First-principles data

Calculations on a vacancy of C next to a vacancy of Si in 3C-SiC [F-43m] (3C polytype, charge +1, spin 3/2, about C3v symmetry, nucleus: C with 3 Si at 1.84 to 1.85 Å, with the most spin, mean of 3 alike) with r2SCAN on HSE06 geometries (remark: a state with opposed spins is lower; not HSE06's ground state; in a test radical the isotropic part was over 25% off the all-electron value) yield an isotropic ¹³C hyperfine coupling a of 53.3 MHz and an axial ¹³C hyperfine coupling b (A∥ = a + 2b) of 21.7 MHz.

With r2SCAN-D4//ωB97X-D3(BJ), we obtain for the gas-phase dissociative ionization e⁻ + Cu(acac)(SMe2) → Cu(SMe2)⁺ + acac + 2 e⁻ (acac: acetylacetonato) (remark: not checked against measurements) a thermochemical threshold energy at 0 K of 10.09 eV.

With scalar-relativistic r2SCAN, we obtain for the O + Ag system (two neutral atoms in free space) (lowest electronic state found, head-on collision, by centre-of-mass energy) (remark: not checked against measurements) a distance of closest approach (at 1000 eV) of 0.4552 Å and a distance of closest approach (at 3000 eV) of 0.2951 Å.

With r2SCAN+rVV10, we obtain for polar orthorhombic (Pca21) Hf0.5Zr0.5O2 with Zn on 3.12% of the cation sites and compensating vacancies on 1.56% of the O sites (stress-free, one quasi-random Zr16Hf15ZnO63 cell, lowest unconstrained path found for polarization reversal in 32 formula units) (remark: not checked against measurements) a switching barrier of 39.4 meV per formula unit.

With r2SCAN + Boltzmann transport with a constant relaxation time, we obtain for LiMo6S8 [R-3] (r2SCAN structure) (remark: this method missed its lab check on Hall coefficients for a constant mean free path) an ordinary weak-field Hall coefficient at 295 K (negative if electron-like) (field along a) of 1.78 ×10⁻¹⁰ m³/C, an ordinary weak-field Hall coefficient at 295 K (negative if electron-like) (field along c) of 0.729 ×10⁻¹⁰ m³/C and an ordinary weak-field Hall coefficient at 295 K (negative if electron-like) (averaged over directions) of 1.43 ×10⁻¹⁰ m³/C.

Calculations on a substitutional zinc impurity at the titanium site (Zn_Ti) in rock-salt TiC [No. 225] with GGA-PBEsol (remark: not checked against measurements) yield a change in formation energy at a hydrostatic volume change of -1.5% of 41 meV, a change in formation energy at a hydrostatic volume change of +1.5% of -44 meV, a change in formation energy at -2% biaxial strain in the (001) plane of 18 meV, a change in formation energy at +2% biaxial strain in the (001) plane of -142 meV, a change in formation energy at -1% strain under uniaxial stress along [100] of 8 meV and a change in formation energy at +1% strain under uniaxial stress along [100] of -28 meV.

Calculations on the reaction O-Ti(OiPr)3* + H2O → O-Ti(OH)(OiPr)2* + iPrOH (co-reactant's ligand exchange; following O-H* + Ti(OiPr)4 → O-Ti(OiPr)3* + iPrOH; the grafted Ti is bonded to one O and one OH of the surface) on OH-terminated anatase TiO2(001) with 4.7 terminal OH groups per nm² (1.28 nm² cell) with rev-vdW-DF2//r2SCAN+rVV10 (remark: not checked against measurements) yield an adsorption energy before reaction (negative if bound) of -0.57 eV and a reaction energy (from the separated reactants to the separated products, at the best site found) of 0.17 eV.

With CCSD(T)//ωB97X-D3(BJ), we obtain for dissociative electron capture by gaseous PtOF2 to give PtOF⁻ and atomic fluorine (remark: not checked against measurements) a thermochemical threshold energy at 0 K of -1.04 eV.